| compound | symmetry | case | theory | remark | Hf-177 isotropic HFCC [MHz] | ¹⁷⁷Hf anisotropic hyperfine parameter b (A∥ = a + 2b) [MHz] |
|---|---|---|---|---|---|---|
| monoclinic hafnium dioxide | P2₁/c | Be_{Hf}, charge -1, spin 1/2, about C1 symmetry, nucleus: Hf with 7 O at 2.03 to 2.20 Å, 2.19 Å from the atom with the most spin | HSE06 | this charge is never the stable one; the isotropic part lacks core polarization | -22.7 | -0.77 |